Calculated properties

| compound | symmetry | functional | remark | hole mass (harmonic mean over directions) [m_e] |
|---|---|---|---|---|
| CsHI2 | I4/mcm | EV93 | doubtful | 1.113 |